Calculated properties

Task: estimate the HSE06 result for the carbon–platinum complex (Cᵢ–Pt_Si) in diamond cubic Si (net magnetization 1 μB (q = +1), 0 μB (q = 0), metastable geometry for q = +1) (remark: the same atoms are lower as another defect; the spin is unsure; such values missed their lab check).
Answer: structural relaxation energy of the q = +1 state from the atomic positions of the q = 0 state 0.11 eV, Huang–Rhys S of the final charge state +1 after a vertical transition at the geometry of charge state 0 5.4, accepting-mode phonon energy ħΩ for charge state +1, along the +1/0 configuration coordinate 20 meV, structural relaxation energy of the q = 0 state from the atomic positions of the q = +1 state 0.11 eV, Huang–Rhys S of the final charge state 0 after a vertical transition at the geometry of charge state +1 5.2 and accepting-mode phonon energy ħΩ for charge state 0, along the +1/0 configuration coordinate 20 meV

Task: estimate the HISS result for the hydrogen–vacancy complex (Hᵢ–V_Ga) in β-Ga₂O₃ in C2/m (Ga site with 4 O ligands, mean bond length 1.84 Å, net spin moment 1 μB when the charge is +1 and 2 μB when it is 0, metastable geometry at charge +1) (remark: may be a broken-symmetry spin state; one charge is never the lowest (negative U); the spin is unsure; such values missed their lab check).
Answer: structural relaxation energy of the q = +1 state from the atomic positions of the q = 0 state 1.42 eV, Huang–Rhys S of the final charge state +1 after a vertical transition at the geometry of charge state 0 34, accepting-mode phonon energy ħΩ for charge state +1, along the +1/0 configuration coordinate 37 meV, structural relaxation energy of the q = 0 state from the atomic positions of the q = +1 state 1.50 eV, Huang–Rhys S of the final charge state 0 after a vertical transition at the geometry of charge state +1 33 and accepting-mode phonon energy ħΩ for charge state 0, along the +1/0 configuration coordinate 41 meV

Q: What does DD-r2SCAN give for La on Hf's site next to interstitial Cu in monoclinic HfO2 in P21/c (net spin 0 μB at charge +2 and 1 μB at charge +1, in a metastable form at charge +1) (remark: such values missed their lab check)?
A: The structural relaxation energy of the q = +2 state from the atomic positions of the q = +1 state is 1.06 eV, the Huang–Rhys S of the final charge state +2 after a vertical transition at the geometry of charge state +1 is 22, the accepting-mode phonon energy ħΩ for charge state +2, along the +2/+1 configuration coordinate is 41 meV, the structural relaxation energy of the q = +1 state from the atomic positions of the q = +2 state is 1.16 eV, the Huang–Rhys S of the final charge state +1 after a vertical transition at the geometry of charge state +2 is 25 and the accepting-mode phonon energy ħΩ for charge state +1, along the +2/+1 configuration coordinate is 40 meV.

Task: estimate the HSE06 result for the boron–arsenic complex (B_Ga–As_N) in wurtzite GaN in P6₃mc (overall spin moment 1 μB when the defect charge is +1, 0 μB when it is 0) (remark: such values missed their lab check).
Answer: structural relaxation energy of the q = +1 state from the atomic positions of the q = 0 state 0.54 eV, Huang–Rhys S of the final charge state +1 after a vertical transition at the geometry of charge state 0 10, accepting-mode phonon energy ħΩ for charge state +1, along the +1/0 configuration coordinate 46 meV, structural relaxation energy of the q = 0 state from the atomic positions of the q = +1 state 0.71 eV, Huang–Rhys S of the final charge state 0 after a vertical transition at the geometry of charge state +1 11 and accepting-mode phonon energy ħΩ for charge state 0, along the +1/0 configuration coordinate 59 meV

Task: estimate the r2SCAN result for the vacancy–fluorine complex (V_O–F_O) in alpha-Al₂O₃ in R3̄c (overall spin moment 0 μB when the defect charge is -1, 1 μB when it is -2) (remark: a lower electronic state was found; the same atoms are lower as another defect; from an extrapolated curve; such values missed their lab check).
Answer: structural relaxation energy of the q = -2 state from the atomic positions of the q = -1 state 1.33 eV and Huang–Rhys S of the final charge state -2 after a vertical transition at the geometry of charge state -1 22

Q: What does HSE06 give for the hydrogen–nitrogen complex (Hᵢ–N_O) in InGaZnO₄ in P2/m (cations ordered, O site, first shell of 2 Ga + 2 Zn with mean distance 2.03 Å, m_tot = 1 μB at q = +1 and 0 μB at q = 0, metastable (not lowest-energy) state at q = 0) (remark: one charge is never the lowest (negative U); the pair isn't bound at some charges; such values missed their lab check)?
A: The structural relaxation energy of the q = +1 state from the atomic positions of the q = 0 state is 1.06 eV, the Huang–Rhys S of the final charge state +1 after a vertical transition at the geometry of charge state 0 is 40, the accepting-mode phonon energy ħΩ for charge state +1, along the +1/0 configuration coordinate is 22 meV, the structural relaxation energy of the q = 0 state from the atomic positions of the q = +1 state is 1.33 eV, the Huang–Rhys S of the final charge state 0 after a vertical transition at the geometry of charge state +1 is 44 and the accepting-mode phonon energy ħΩ for charge state 0, along the +1/0 configuration coordinate is 27 meV.